Computed values

Within DFT (PBEsol), In8SeS5 (P2/m, No. 10) (remark: doubtful: it includes the strain energy of another functional's geometry) is found to have an energy of mixing from In4Se3 and In4S3 in the Pnnm structure of 1.839 meV/atom.